When decomposition of adsorbed SiHCH3 to adsorbed CH3 and adsorbed SiH on the Ni(111) surface is calculated with rev-vdW-DF2, the C-Si distance in the transition state (breaking bond) is 2.43 Å, the magnitude of the transition state's imaginary frequency (rigid slab) is 149 cm-1, the net Bader charge on the adsorbate in the transition state is 0.47 e and the zero-point correction to the forward barrier is -0.02 eV.

When the reaction cyclo[C(CH2CH3)(SiCl3)CHCHCHCH]* → (EtCp)* + SiCl3* on Ni/Si-terminated NiSi(010) (axes b < a < c) is calculated with rev-vdW-DF2 (remark: the barrier may be too low, as DFT didn't follow the whole path), the C-Si distance in the transition state (breaking bond) is 3.17 Å, the magnitude of the transition state's imaginary frequency (rigid slab) is 25 cm-1, the net Bader charge on the adsorbate in the transition state is -1.39 e and the zero-point correction to the forward barrier is -0.12 eV.

We ran rev-vdW-DF2 on SiClCH3* dissociation to CH3* + SiCl* on TaSi2(10-12)-Si (remark: a lower path, on which other bonds change too, may exist) and found that its C-Si distance in the transition state (breaking bond) is 2.29 Å, its magnitude of the transition state's imaginary frequency (rigid slab) is 288 cm-1, its net Bader charge on the adsorbate in the transition state is -0.48 e and its zero-point correction to the forward barrier is -0.05 eV.

We ran rev-vdW-DF2 on the surface reaction cyclo[C(CH3)(SiH)CHCHCHCH](ads) → MeCp(ads) + SiH(ads) on PtSi(011) with Si termination (b < a < c setting) and found that its C-Si distance in the transition state (breaking bond) is 2.81 Å, its magnitude of the transition state's imaginary frequency (rigid slab) is 122 cm-1, its net Bader charge on the adsorbate in the transition state is -0.49 e and its zero-point correction to the forward barrier is -0.06 eV.

We ran rev-vdW-DF2 on decomposition of adsorbed SiFCH3 to adsorbed CH3 and adsorbed SiF on the Ru(0001) surface and found that its C-Si distance in the transition state (breaking bond) is 2.29 Å, its magnitude of the transition state's imaginary frequency (rigid slab) is 162 cm-1, its net Bader charge on the adsorbate in the transition state is 0.28 e and its zero-point correction to the forward barrier is -0.03 eV.

When the reaction SiICH2CHCH2* → CH2CHCH2* + SiI* on Si-terminated MnP-type RhSi(011) (axes b < a < c) is calculated with rev-vdW-DF2, the C-Si distance in the transition state (breaking bond) is 2.50 Å, the magnitude of the transition state's imaginary frequency (rigid slab) is 94 cm-1, the net Bader charge on the adsorbate in the transition state is -0.26 e and the zero-point correction to the forward barrier is -0.03 eV.

When the fragmentation of surface-bound SiCl2CH3 into surface-bound CH3 and SiCl2 on the Si-terminated (021) plane of C49-type TiSi2 (a shortest, b longest) is calculated with rev-vdW-DF2, the C-Si distance in the transition state (breaking bond) is 2.21 Å, the magnitude of the transition state's imaginary frequency (rigid slab) is 236 cm-1, the net Bader charge on the adsorbate in the transition state is -0.56 e and the zero-point correction to the forward barrier is -0.05 eV.

When the reaction SiBr2CH3* → CH3* + SiBr2* on Si-terminated tetragonal MoSi2(112) is calculated with rev-vdW-DF2, the C-Si distance in the transition state (breaking bond) is 2.17 Å, the magnitude of the transition state's imaginary frequency (rigid slab) is 279 cm-1, the net Bader charge on the adsorbate in the transition state is -0.36 e and the zero-point correction to the forward barrier is -0.06 eV.

When the Si-transfer step from adsorbed SiCH3 to the Ir(111) surface, SiCH3* → CH3* + Si* is calculated with rev-vdW-DF2, the C-Si distance in the transition state (breaking bond) is 2.18 Å, the magnitude of the transition state's imaginary frequency (rigid slab) is 258 cm-1, the net Bader charge on the adsorbate in the transition state is 0.85 e and the zero-point correction to the forward barrier is -0.06 eV.

We ran rev-vdW-DF2 on the reaction SiCH3* + H* → CH4* + Si* on Si-terminated NbSi2(10-12) and found that its C-Si distance in the transition state (breaking bond) is 2.14 Å, its C-H distance in the transition state (forming bond) is 1.40 Å, its magnitude of the transition state's imaginary frequency (rigid slab) is 1371 cm-1, its net Bader charge on the adsorbate in the transition state is -0.09 e and its zero-point correction to the forward barrier is -0.10 eV.

We ran rev-vdW-DF2 on the reaction SiF2CH3* → CH3* + SiF2* on Ru/Si-terminated CsCl-type RuSi(110) and found that its C-Si distance in the transition state (breaking bond) is 2.87 Å, its magnitude of the transition state's imaginary frequency (rigid slab) is 39 cm-1, its net Bader charge on the adsorbate in the transition state is 0.04 e and its zero-point correction to the forward barrier is -0.03 eV.

When the reaction SiCl3CH3* → CH3* + SiCl3* on Si-terminated NiSi2(111) is calculated with rev-vdW-DF2, the C-Si distance in the transition state (breaking bond) is 2.57 Å, the magnitude of the transition state's imaginary frequency (rigid slab) is 238 cm-1, the net Bader charge on the adsorbate in the transition state is -0.40 e and the zero-point correction to the forward barrier is -0.05 eV.

We ran rev-vdW-DF2 on decomposition of adsorbed SiH3CH2CHCH2 to adsorbed CH2CHCH2 and adsorbed SiH3 on Co/Si-terminated CoSi(100) (remark: it probably has a faster way to split) and found that its C-Si distance in the transition state (breaking bond) is 2.74 Å, its magnitude of the transition state's imaginary frequency (rigid slab) is 103 cm-1, its net Bader charge on the adsorbate in the transition state is -0.34 e and its zero-point correction to the forward barrier is -0.03 eV.

When decomposition of adsorbed Si(CH3)2 to adsorbed SiCH3 and adsorbed CH3 on the Mo(110) surface is calculated with rev-vdW-DF2, the C-Si distance in the transition state (breaking bond) is 2.20 Å, the magnitude of the transition state's imaginary frequency (rigid slab) is 268 cm-1, the net Bader charge on the adsorbate in the transition state is -0.39 e and the zero-point correction to the forward barrier is -0.04 eV.

We ran rev-vdW-DF2 on the reaction SiI2CH2CHCH2* → CH2CHCH2* + SiI2* on Si-terminated CoSi2(111) and found that its C-Si distance in the transition state (breaking bond) is 2.70 Å, its magnitude of the transition state's imaginary frequency (rigid slab) is 140 cm-1, its net Bader charge on the adsorbate in the transition state is -0.44 e and its zero-point correction to the forward barrier is -0.01 eV.

We ran rev-vdW-DF2 on decomposition of adsorbed SiHCH3 to adsorbed CH3 and adsorbed SiH on the Cu(111) surface and found that its C-Si distance in the transition state (breaking bond) is 2.79 Å, its magnitude of the transition state's imaginary frequency (rigid slab) is 107 cm-1, its net Bader charge on the adsorbate in the transition state is 0.13 e and its zero-point correction to the forward barrier is -0.04 eV.

When CH3* + SiH2* formation from SiH2CH3* on the (210) plane of HfSi with a terminating Si layer (unit cell edges b < c < a) is calculated with rev-vdW-DF2 (remark: the barrier may be far too high, as the path may not begin at the reactant's lowest pose), the C-Si distance in the transition state (breaking bond) is 2.79 Å, the magnitude of the transition state's imaginary frequency (rigid slab) is 158 cm-1, the net Bader charge on the adsorbate in the transition state is -0.95 e and the zero-point correction to the forward barrier is -0.08 eV.

When SiFCH3* → CH3* + SiF* on Si-terminated tetragonal WSi2(112) is calculated with rev-vdW-DF2, the C-Si distance in the transition state (breaking bond) is 2.10 Å, the magnitude of the transition state's imaginary frequency (rigid slab) is 152 cm-1, the net Bader charge on the adsorbate in the transition state is -0.27 e and the zero-point correction to the forward barrier is -0.04 eV.

When the reaction SiFCH3* → CH3* + SiF* on W(110) is calculated with rev-vdW-DF2, the C-Si distance in the transition state (breaking bond) is 2.33 Å, the magnitude of the transition state's imaginary frequency (rigid slab) is 271 cm-1, the net Bader charge on the adsorbate in the transition state is -0.45 e and the zero-point correction to the forward barrier is -0.03 eV.

We ran rev-vdW-DF2 on cleavage of SiHCH2CHCH2* into CH2CHCH2* and SiH* on IrSi(011) terminated by Si (axis convention b < a < c) and found that its C-Si distance in the transition state (breaking bond) is 2.57 Å, its magnitude of the transition state's imaginary frequency (rigid slab) is 110 cm-1, its net Bader charge on the adsorbate in the transition state is 0.29 e and its zero-point correction to the forward barrier is -0.04 eV.

We ran rev-vdW-DF2 on the reaction SiC* → C* + Si* on Al/Ni-terminated NiAl(110) and found that its C-Si distance in the transition state (breaking bond) is 2.83 Å, its magnitude of the transition state's imaginary frequency (rigid slab) is 26 cm-1, its net Bader charge on the adsorbate in the transition state is -2.20 e and its zero-point correction to the forward barrier is -0.01 eV.